Calculated properties

We ran PBEsol on a 2D form of VSeTe (+3% uniaxial strain along the shortest lattice vector, other dimensions fixed) and found that its maximum site-projected spin moment is 1.032 μB.

When platinum mercury cobalt oxide (Pt₂HgCoO₄) (P2/m, monoclinic) is calculated with LDA (remark: doubtful), the electronic DOS in a window of about ±0.2 eV centered on the Fermi energy is 0.605 states/eV per atom.

We ran MACE-MPA-0 (machine-learned potential) on intermetallic Co₂Ni₅Al₇ (P2/m, monoclinic) (remark: without LO-TO splitting) and found that its highest Γ-point phonon frequency is 350 cm^-1.

When CoAg3Cu2Sn6 (P-3m1) (+3% uniaxial strain along [11-20], other dimensions held) is calculated with LDA, the electronic DOS in a window of about ±0.4 eV centered on the Fermi energy is 0.487 states/eV per atom.

We ran PBE on monoclinic titanium monoxide (under biaxial strain of -3% in the (001) plane) and found that its ΔE vs. the undeformed cell is 26.94 meV per atom and its direction-averaged in-plane stress σip (positive for tension) is -13.87 GPa.

When Ni₂BiAsO₆ (Cmcm, orthorhombic) is calculated with PBE+U, the formation energy is -1.5 eV atom⁻¹.

When MgCd₂S₂Se (P3m1, trigonal) is calculated with GW (G0W0 from PBE), the calculated direct gap Eg,dir is 1.930 eV.

We ran PBEsol on niobium vanadium oxide (NbVO₅) (Cm, monoclinic) (ε_biax = +1.6% in the (001) plane, all other strains zero) and found that its harmonic mean of the directional hole effective masses is 2.148 m_e, its ΔE vs. the undeformed cell is 7.592 meV per atom and its direction-averaged in-plane stress σip (positive for tension) is 6.110 GPa.